Compound  Symmetry  Case  Functional  Remark  Result
Ru3CuAl6 intermetallic  Amm2  -  PBEsol  -  calculated band gap 0.0 eV
RuPt4Pd intermetallic  P4/mmm  -  PET-OMat-S (machine-learned potential)  -  average volume per atom 15 Å3/atom
indium gallium telluride (InGaTe2)  P-3m1  nanosheet, 3 ML  LDA  doubtful  VBM depth below vacuum 5.2 eV
Si6C5Ge  C222  point defect P_C (site 3 of 3), substituted fraction x = 1/20  r2SCAN  -  ΔE_sub 0.8 eV